First-principles data

Formula, Symmetry, Functional, Calculated smallest direct gap [eV]
monoclinic PdTeBr, "C2/m, No. 12", HSE06, 1.143